Computed values

Co$_{3}$Zn (P4/mmm) by PBEsol => stiffness matrix element C12 101.1 GPa, stiffness matrix element C13 169.7 GPa, stiffness matrix element C33 243.7 GPa, stiffness matrix element C44 135.3 GPa, largest atomic spin magnetic moment 1.660 μ_B, Hill-averaged Poisson ratio 0.309
GdIr (P63/mmc) by PBEsol => stiffness matrix element C12 70.75 GPa, stiffness matrix element C13 116.5 GPa, stiffness matrix element C33 183.4 GPa, stiffness matrix element C44 43.54 GPa, largest atomic spin magnetic moment 6.942 μ_B, Hill-averaged Poisson ratio 0.367
WFeCoSi (F-43m) by PBEsol => stiffness matrix element C12 252.2 GPa, stiffness matrix element C44 110.6 GPa, largest atomic spin magnetic moment 1.238 μ_B, Hill-averaged Poisson ratio 0.392, longitudinal sound velocity v$_{l}$ (polycrystalline) 5.563 km/s, transverse acoustic velocity v$_{T}$ in polycrystalline form 2.343 km/s
Co$_{2}$FePb (Fm$\bar{3}$m) by PBEsol => stiffness matrix element C12 149.6 GPa, stiffness matrix element C44 53.93 GPa, largest atomic spin magnetic moment 2.965 μ_B, Hill-averaged Poisson ratio 0.401, longitudinal sound velocity v$_{l}$ (polycrystalline) 4.212 km/s, transverse acoustic velocity v$_{T}$ in polycrystalline form 1.711 km/s